Computed values

Within HSE06 ΔSCF on r²SCAN geometries, Zn on Al's site next to Zr on Al's site in wurtzite AlN (space group P63mc) (charge 0, atom: N with 2 Al at 1.86 Å, 1 Zr at 2.01 Å and 1 Zn at 2.06 Å, 2.0 Å from the defect) (remark: such values missed their lab check) is found to have a core-level N 1s binding-energy shift (relative to the perfect crystal) of -0.26 eV. Within r²SCAN ΔSCF on r²SCAN+rVV10 geometries, an N atom (bonded to H and 2 Si) of intact adsorbed SiMe3(NHSiMe3) on monoclinic HfO2(001) after fluorination, with 7.6 F atoms/nm² in bridge sites (coverage 0.95 per nm²) (remark: not checked against measurements; one of several forms of this termination; the surface is metastable, as it has a lower form) is found to have a core-level N 1s binding-energy shift (relative to N bonded to H and 2 Si in gaseous SiMe3(NHSiMe3)) of 0.04 eV, an initial-state part of the N 1s shift (relative to N bonded to H and 2 Si in gaseous SiMe3(NHSiMe3)) of 0.93 eV and a final-state (screening) part of the N 1s shift (relative to N bonded to H and 2 Si in gaseous SiMe3(NHSiMe3)) of -0.89 eV. Within PBEsol ΔSCF on r²SCAN+rVV10 geometries, an N atom (bonded to 2 C and Zr, and to Si of the surface; one of 3 alike) of intact adsorbed Zr(NEtMe)4 on bare β-Si3N4 (0001) surface (coverage 0.67 per nm²) (remark: not checked against measurements; the surface is metastable, as it has a lower form; partly dissociated, with a bond stretched by over 18%) is found to have a core-level N 1s binding-energy shift (relative to N bonded to 2 C and Zr in gaseous Zr(NEtMe)4) of 1.82 eV. An N atom (bonded to 1 H at 1.02 Å and 2 Si at 1.71 to 1.76 Å; 2.9 Å from the defect's centre; 5.6 Å into the amorphous Si3N4 from the other interface) at an N vacancy (charge +1; 3.6 Å into the amorphous Si3N4 from the interface) in a stack of Si3N4 layer on the (111) surface of silicon was studied in HSE06 ΔSCF (remark: atoms' shifts narrowly missed their lab check; one small model of the interface; atoms move off their sites), where its core-level N 1s binding-energy shift (relative to the mean line inside the amorphous Si3N4 without the defect) equals 1.75 eV. An N atom (in C16H41N4Ta; bonded to H, 2 C and Ta; donating an H bond to O) of reacted Ta(NtBu)(NEt2)3 (turned into C16H41N4Ta (with H2 from the slab, on O)) on amorphous Al2O3 with 7.2 OH per nm² (coverage 0.45 per nm²) was studied in HSE06 ΔSCF on r²SCAN+rVV10 geometries (remark: not checked against measurements; one small patch, and a learned potential made the glass; the surface is metastable, as it has a lower form; other products may be lower), where its core-level N 1s binding-energy shift (relative to N bonded to 2 C and Ta in gaseous Ta(NtBu)(NEt2)3) equals 1.46 eV. Within PBEsol ΔSCF on r²SCAN geometries, La on Zr's site next to N on O's site in monoclinic ZrO2 (space group P21/c) (charge 0, on the O site with 4 Zr at 2.15 to 2.27 Å, atom: N with 1 O at 1.52 Å, 3 Zr at 2.11 to 2.38 Å and 1 La at 2.48 Å, part of the defect) (remark: such values missed their lab check) is found to have a core-level N 1s binding-energy shift (relative to N on O's site at charge -1) of 2.83 eV. Within PBEsol ΔSCF on HSE06 geometries, an N atom (bonded to 1 Si at 1.87 Å, 1 Al at 1.90 Å and 2 Ga at 1.96 to 1.98 Å; 0.0 Å from the defect's centre; 0.7 Å into the Al0.25Ga0.75N from the interface at the N face (000-1) of Al0.25Ga0.75N) at an N dangling bond (backed by two Ga and one Al) (charge -1; 0.7 Å into the Al0.25Ga0.75N from the interface at the N face (000-1) of Al0.25Ga0.75N) in a stack of Si3N4 on the polar faces of Al0.25Ga0.75N (remark: atoms' shifts narrowly missed their lab check; one small model of the interface; the defect has rebonded away from its first site) is found to have a core-level N 1s binding-energy shift (relative to the same atom without the defect) of -0.76 eV, an initial-state part of the N 1s shift (relative to the same atom without the defect) of -0.43 eV and a final-state (screening) part of the N 1s shift (relative to the same atom without the defect) of -0.33 eV. An N atom (bonded to 3 C and Al) of intact adsorbed AlH3(NMe3) on bare Ru(0001) (coverage 0.99 per nm²) was studied in PBEsol ΔSCF on r²SCAN+rVV10 geometries (remark: not checked against measurements; the hole is probably overscreened in this small cell), where its core-level N 1s binding-energy shift (relative to N bonded to 3 C and Al in gaseous AlH3(NMe3), after adding the adsorbate-free surface's work function) equals 0.69 eV. Within PBEsol ΔSCF on r²SCAN+rVV10 geometries, an N atom (bonded to 2 H and C, and to Zn of the surface; donating an H bond to F) of intact adsorbed aniline on fluorinated wurtzite ZnO(10-10) slab, 11.9 F per nm² (coverage 0.75 per nm²) (remark: not checked against measurements; the surface is metastable, as it has a lower form; a bond of the surface opens) is found to have a core-level N 1s binding-energy shift (relative to N bonded to 2 H and C in gaseous aniline) of 1.72 eV. An N atom (in C16H41N4Nb; bonded to H, 2 C and Nb; donating an H bond to O; N-C 1.49 Å, N-Nb 2.38 Å) of reacted Nb(NtBu)(NEt2)3 (turned into C16H41N4Nb (with H2 from the slab, on O)) on (101)-oriented α-cristobalite SiO2 with a single-silanol surface concentration of 4.9 × 10¹⁴ cm⁻² (coverage 0.61 per nm²) was studied in r²SCAN ΔSCF on r²SCAN+rVV10 geometries (remark: not checked against measurements; other products may be lower), where its core-level N 1s binding-energy shift (relative to N bonded to 2 C and Nb in gaseous Nb(NtBu)(NEt2)3, a mean over 3 such atoms) equals 2.87 eV, its initial-state part of the N 1s shift (relative to N bonded to 2 C and Nb in gaseous Nb(NtBu)(NEt2)3, a mean over 3 such atoms) equals 2.81 eV and its final-state (screening) part of the N 1s shift (relative to N bonded to 2 C and Nb in gaseous Nb(NtBu)(NEt2)3, a mean over 3 such atoms) equals 0.06 eV. An N atom (in C12H30HfN3; bonded to 2 C and Hf; one of 3 alike) of the adsorbed product of the step Si-H* + Hf(NEt2)4 → Si-Hf(NEt2)3* + HNEt2 on Si(100)-(2×1), with one H on each dimer atom (coverage 0.85 per nm²) was studied in HSE06 ΔSCF on r²SCAN+rVV10 geometries (remark: not checked against measurements; the product may have lower forms), where its core-level N 1s binding-energy shift (relative to N bonded to 2 C and Hf in gaseous Hf(NEt2)4) equals 0.03 eV. An N atom (bonded to 2 Si at 1.62 to 1.65 Å with an angle of 135°; 3.4 Å from the defect's centre; 2.6 Å into the amorphous Si3N4 from the interface) at a Si dangling bond (backed by two N and one O) with As in place of the Si (charge -1; spin moment 1 μB; 0.1 Å into the amorphous Si3N4 from the interface) in a stack of SiO2 on Si3N4 was studied in PBEsol ΔSCF on HSE06 geometries (remark: atoms' shifts narrowly missed their lab check; one small model of the interface; the mean of any spin-split line), where its core-level N 1s binding-energy shift (relative to the same atom without the defect) equals -2.35 eV.